Calculated properties

Crystal, System, Theory, Remark, Result
"Al–F bond cleavage in adsorbed AlF on Ru(0001), leaving Al* and F*", -, rev-vdW-DF2, this method missed its lab check, "intrinsic activation energy of the surface step, from the adsorbed reactant 1.83 eV; E_TS − E(gas-phase reactant) -1.07 eV"
the reaction CNH2* → CNH* + H* on Mo(110), -, RPBE//rev-vdW-DF2, -, "intrinsic activation energy of the surface step, from the adsorbed reactant 1.20 eV"
reaction Rh(Me-amd)(CO)2* → Rh(CO)2* + Me-amd* on Rh(111), "Me-amd: N,N'-dimethylacetamidinate", r2SCAN+rVV10//rev-vdW-DF2, the same calculation in rev-vdW-DF2 missed its lab check; the slab's lower magnetic state isn't used, "intrinsic activation energy of the surface step, from the adsorbed reactant 0.30 eV; E_TS − E(gas-phase reactant) -3.93 eV"
TiCl* dissociation to Ti* + Cl* over the Si-terminated C54-TiSi₂(111) slab, -, rev-vdW-DF2, this method missed its lab check, "intrinsic activation energy of the surface step, from the adsorbed reactant 1.25 eV"
splitting of an adsorbed C₂H₄ molecule into 2 CH₂ adspecies on Co(0001), -, r2SCAN+rVV10//rev-vdW-DF2, the same calculation in rev-vdW-DF2 missed its lab check, "intrinsic activation energy of the surface step, from the adsorbed reactant 0.99 eV; E_TS − E(gas-phase reactant) -0.34 eV"
splitting of chemisorbed Si₃H₈ into adsorbed SiH₃SiH₂SiH₂ and a hydrogen adatom on Si-terminated NbSi₂(101̄2), -, rev-vdW-DF2, this method missed its lab check; it probably has a faster way to split, "intrinsic activation energy of the surface step, from the adsorbed reactant 0.03 eV; E_TS − E(gas-phase reactant) -1.50 eV"
surface reaction CH₂F₂_ads → CHF₂_ads + H_ads on single-crystal Ir(211), -, rev-vdW-DF2, this method missed its lab check, "intrinsic activation energy of the surface step, from the adsorbed reactant 0.35 eV; E_TS − E(gas-phase reactant) 0.07 eV"
surface reaction CH₃CHC_ads → CH₂CHC_ads + H_ads on single-crystal Ni(111), -, r2SCAN+rVV10//rev-vdW-DF2, the same calculation in rev-vdW-DF2 missed its lab check, "intrinsic activation energy of the surface step, from the adsorbed reactant 0.84 eV"